PET-OMat-S (machine-learned potential) run on Li₂Zn₄PtNi (No. 166) (remark: without LO-TO splitting) finished: top optical phonon = 386 cm⁻¹
GFN1-xTB (tight binding) run on B₄N₃P (No. 25), +3.6% uniaxial strain along [010], other dimensions held finished: energy relative to the unstrained cell = 17.85 meV/atom, uniaxial stress, positive in tension = 20.85 GPa